{"formula": "Y3Mg3Rh2Pt", "sg": "#189", "xc": "r2SCAN", "CIELAB lightness L*": 80, "a* value": 1, "CIELAB b*": 0.00, "C* value in CIELAB color space": 1}
{"formula": "K2NaRuF6", "sg": "#14", "xc": "r2SCAN", "shortest Ru–F bond length [Å]": 1.98, "shortest Na–F bond length [Å]": 2.21, "shortest K–F bond length [Å]": 2.73}
{"formula": "Na2CuP4O12", "sg": "#15", "xc": "r2SCAN shifted to the HSE06 gap", "energy at which direct absorption first reaches 1 per micrometre [eV]": 4.75, "calculated E_onset − E_g [eV]": 0.07, "energy at which direct absorption first reaches 10 per micrometre [eV]": 6.13, "direct optical absorption coefficient α at λ = 589 nm [per μm]": 0.00, "maximum theoretical PV efficiency for a 0.5-micrometer-thick absorber (direct absorption only) [%]": 0.0}
{"formula": "RbPmSe2", "sg": "R-3m", "xc": "r2SCAN+rVV10", "volume [Å3/atom]": 31.7}